[PBEsol] Sc3AlB4 [Pmmm]: formation enthalpy = -0.75 eV per atom
[HSE06] CaBe2N2 [I4/mcm]: computed min. direct gap = 3.86 eV
[r²SCAN] Er4C2O [R-3m] (remark: 4f moments left out): net magnetization = 0.00 μB per atom
[r²SCAN] BaW2O6 [C2/m]: lattice thermal conductivity along the most conductive direction at room temperature (BTE, r2SCAN) = 6.62 W m⁻¹ K⁻¹
[r2SCAN, with independent particles] AgAu4In [C2/m]: imaginary part of the film's refractive index at 248 nm = 1.54, refractive index n of the film at 248 nm = 1.44
[r2SCAN+rVV10] Sr4Cu2O7 [Cmmm], (110) face: valence band maximum below the vacuum level = 2.81 eV
[Boltzmann equation in PET-OMat, on a structure that the potential relaxed and DFT didn't] InF3 [R-3c], temperature: 300: relative coherence contribution to the lattice thermal conductivity at room temperature (BTE, machine-learned potential) = 8.82 %, proportion of heat-carrying phonon scattering due to 4-phonon interactions at room temperature (Peierls-Boltzmann equation, machine-learning force field) = 20.5 %, Λ50 at room temperature (phonon BTE, MLIP) = 12.6 nm, lattice contribution to the a-axis thermal conductivity at room temperature (MLFF + BTE) = 3.06 W m⁻¹ K⁻¹, BTE-calculated LTC along the b axis at room temperature using a machine-learning force field (MLFF) = 3.06 W m⁻¹ K⁻¹, κL along c at room temperature (MLIP-BTE) = 4.94 W m⁻¹ K⁻¹
[r²SCAN] YInO3 [P63cm], (11-20) surface: valence band maximum below the vacuum level = 5.95 eV
[a photodiode's simulation (drift-diffusion, with HSE06's gap and carriers and r2SCAN+rVV10's spectrum)] NaInSe2 [R-3m]: efficiency-bandwidth product = 0.00 GHz, quantum efficiency under 850 nm illumination = 0.00 %
[r2SCAN+rVV10] HgCdBe2S4 [I-42m]: computed Kane energy parameter of the lowest vertical band-to-band transition = 5.20 eV
[r2SCAN+rVV10] Ag2InAlSe4 [I-4]: average volume per atom = 25.9 Å3/atom
[r²SCAN] Ni2Si (dinickel silicide) [I4/mmm], (101) face, spin-unpolarized: surface energy γ = 1.58 J m⁻²
[r2SCAN+rVV10] MnSb2Se4 [C2/m]: bulk elastic modulus = 29 GPa
[r2SCAN+rVV10] BaSc2O2 [I4/mmm], (001) face: electron work function = 2.23 eV
[r²SCAN] Pb2OSe [C2/c]: formation enthalpy = -0.91 eV per atom
[Boltzmann equation in PET-OMat, on a structure that the potential relaxed and DFT didn't] MgAlCrO4 spinel [Imma], temperature: 600 (remark: without scattering by spins): BTE-calculated LTC along the b axis at 600 K using a machine-learning force field (MLFF) = 16.03 W m⁻¹ K⁻¹, κL along c at 600 K (MLIP-BTE) = 15.63 W m⁻¹ K⁻¹
[r²SCAN] K2BaBi3O9 [P-3m1], (01-12) face: surface energy γ = 0.86 J m⁻²
[Boltzmann transport with scattering in proportion to the density of states (r2SCAN's bands fitted to HSE06's, with spin-orbit coupling)] MgSb2Te4 [R-3m], temperature: 900, bands: hse06: undoped Seebeck coefficient at 900 K (scattering rate proportional to the DOS) = 6 μV K⁻¹
[Boltzmann equation in r2SCAN+U] Ca2MnTiO6 [P2_1/c] (remark: without scattering by spins): ratio of the largest to the smallest principal lattice thermal conductivity at room temperature in r2SCAN with a Hubbard U correction = 1.11, r2SCAN+U phonon thermal conductivity at room temperature in the direction of poorest heat conduction = 6.76 W m⁻¹ K⁻¹, κl,avg (300 K, phonon BTE, r2SCAN+U) = 7.06 W m⁻¹ K⁻¹
[r2SCAN's bands fitted to HSE06's (with spin-orbit coupling)] Cd5OS4 [I-4m2]: E_CBM − E_VBM of the bands used (HSE06+SOC) = 1.79 eV
[r²SCAN] YWN3 [C2/c]: splitting between the lowest and next conduction bands at the conduction band minimum = 0.14 eV, smallest separation ΔE_min to the next band for near-edge hole states = 0.10 eV, minimum eigenvalue of the hole effective-mass tensor = 0.57 m0, hole effective mass in the heaviest direction = 2.84 m0, abs(Ev↑ − Ev↓) = 0.00 eV, splitting between the top two valence bands at the VBM = 0.29 eV
[r²SCAN] Pd6Cu7 [I4/mmm]: ρ = 10.57 g/cm3, energy above the convex hull of competing phases = 1 meV per atom, cohesion energy = 4.11 eV per atom, density of states at the Fermi energy = 0.33 per eV per atom
[HSE06] BaGa4O7 [C2/c]: computed energy band gap = 4.25 eV
[PBEsol] Ni3Be2Si [P-3m1], (10-10) face, spin-unpolarized: electron work function = 4.67 eV